Simulation summary

| compound | space group | case | method | result |
|---|---|---|---|---|
| Y2Co2Zn | P4/mbm, tetragonal | substitutional Cd on the Zn site, site fraction 1/6 | r2SCAN meta-GGA | average nearest-neighbor distance at the 4-coordinate dopant site 2.948 Å |
| GeSi5 | Cc, monoclinic | substitutional P on the Si site (site 3 of 5), site fraction 1/60 | r2SCAN meta-GGA | average nearest-neighbor distance at the 4-coordinate dopant site 2.347 Å; volume change per atom -0.379 % |